{"compound": "Sc4In3N7", "space_group": "I4/mmm", "system": "at 3 GPa", "method": "r2SCAN", "CBM effective mass [m0]": 0.34}
{"compound": "BeCu2I4", "space_group": "I-42m, no. 121", "method": "PBEsol", "CBM effective mass [m0]": 0.23}
{"compound": "BaTeCl", "space_group": "C2/m", "method": "PBEsol", "remark": "doubtful", "CBM effective mass [m0]": 1.15}
{"compound": "alpha-stannous selenide", "space_group": "Pnma, no. 62", "method": "MS2", "CBM effective mass [m0]": 0.20}
{"compound": "C12H12CrO6", "space_group": "R3, no. 146", "system": "under an applied pressure of 1 GPa", "method": "r2SCAN+D3(BJ)", "remark": "doubtful: two programs disagree under rVV10", "CBM effective mass [m0]": 6.14}
{"compound": "SrMgYTaO6", "space_group": "F-43m", "method": "HSE06", "remark": "doubtful: two programs disagree under PBEsol", "CBM effective mass [m0]": 1.06}
{"compound": "KGaSiS4", "space_group": "I-4, no. 82", "method": "SCAN", "CBM effective mass [m0]": 1.59}
{"compound": "potassium hexafluoropalladate(IV)", "space_group": "Fm-3m, no. 225", "method": "PBEsol", "CBM effective mass [m0]": 1.98}
{"compound": "MgAl2Se2S2", "space_group": "C2, no. 5", "method": "MS2", "CBM effective mass [m0]": 0.32}
{"compound": "tetradecafluoropentacene", "space_group": "P2_1/c, no. 14", "system": "under biaxial strain of -3% in the (010) plane, other dimensions fixed", "method": "r2SCAN+D3(BJ)", "CBM effective mass [m0]": 1.65}
{"compound": "Pb4SnSe3Te2", "space_group": "R3m, no. 160", "method": "r2SCAN", "CBM effective mass [m0]": 0.19}
{"compound": "bismuth selenide iodide", "space_group": "P2_1/m, no. 11", "system": "ε_biax = -0.5% in the (100) plane", "method": "r2SCAN+D3(BJ)", "CBM effective mass [m0]": 0.25}
{"compound": "SiGe5N8", "space_group": "Pm, no. 6", "system": "under +5.4% shear between [001] and [010]", "method": "mBJ", "CBM effective mass [m0]": 0.33}
{"compound": "Cd3BeS2Te2", "space_group": "Pm, no. 6", "system": "ε_biax = -1.5% in the (001) plane", "method": "r2SCAN", "CBM effective mass [m0]": 0.17}
{"compound": "C5H5Cl3Ti", "space_group": "P2_1/m, no. 11", "system": "under an applied pressure of 1 GPa", "method": "rVV10", "remark": "doubtful", "CBM effective mass [m0]": 4.01}
{"compound": "MoSe2", "space_group": "P-6m2", "system": "at 2 GPa", "method": "rev-vdW-DF2", "CBM effective mass [m0]": 0.54, "expt.": "MoSe2 (P63/mmc): electron mass = 0.8 m_e (monolayer)"}
{"compound": "MgNa2SnS4", "space_group": "P-42m, no. 111", "system": "in the MgAg2SnS4 lattice", "method": "HSE06", "CBM effective mass [m0]": 0.32}
{"compound": "CsYMnCl6", "space_group": "P-31c", "method": "r2SCAN", "remark": "doubtful", "CBM effective mass [m0]": 4.34}
{"compound": "YScInN3", "space_group": "Imm2, no. 44", "system": "-1.5% [001] uniaxial strain", "method": "MS2", "CBM effective mass [m0]": 0.41}
{"compound": "Si3TeO8", "space_group": "C2, no. 5", "system": "in the TeSe3O8 lattice", "method": "PBEsol", "CBM effective mass [m0]": 1.67}
{"compound": "C20H16Br2", "space_group": "P-1", "system": "+0.8% biaxial strain in the (001) plane", "method": "rVV10", "remark": "doubtful", "CBM effective mass [m0]": 1.58}
{"compound": "Zn2Cd2SSeTe2", "space_group": "Amm2, no. 38", "method": "PBEsol+D3(BJ)", "remark": "doubtful: the differences between the cells may be largely numerical noise or rounding", "CBM effective mass [m0]": 0.09}
{"compound": "tetragonal yttrium orthoniobate", "system": "under biaxial strain of +2% in the (001) plane, other dimensions fixed", "method": "r2SCAN", "CBM effective mass [m0]": 2.23}
{"compound": "AgH2OCl", "space_group": "Pmma, no. 51", "system": "ε_biax = +2% in the (001) plane", "method": "r2SCAN+D4", "CBM effective mass [m0]": 0.38}
{"compound": "SrLiAs", "space_group": "P63/mmc", "method": "PBEsol", "CBM effective mass [m0]": 0.40}
{"compound": "In3Ga2P4As", "space_group": "I-4m2, no. 119", "method": "MVS", "CBM effective mass [m0]": 0.16}
{"compound": "Cr2P2O7", "space_group": "P21/c", "system": "on the lattice of Co2P2O7", "method": "r2SCAN", "remark": "doubtful", "CBM effective mass [m0]": 2.58}
{"compound": "InAl4AsSb4", "space_group": "Imm2", "system": "on the lattice of GaAl4AsSb4", "method": "r2SCAN", "CBM effective mass [m0]": 0.19}
{"compound": "In2TeSe", "space_group": "Fmmm", "method": "HSE06", "CBM effective mass [m0]": 0.49}
{"compound": "CaS2", "space_group": "Pa-3", "method": "r2SCAN+D3(BJ)", "CBM effective mass [m0]": 1.57}
{"compound": "barium hexafluoronickelate(IV)", "space_group": "R-3m, no. 166", "system": "ε_biax = +1.5% in the (0001) plane", "method": "PBEsol", "remark": "doubtful", "CBM effective mass [m0]": 2.08}
{"compound": "La2Y3ScO9", "space_group": "P3m1, no. 156", "method": "PBEsol", "CBM effective mass [m0]": 1.62}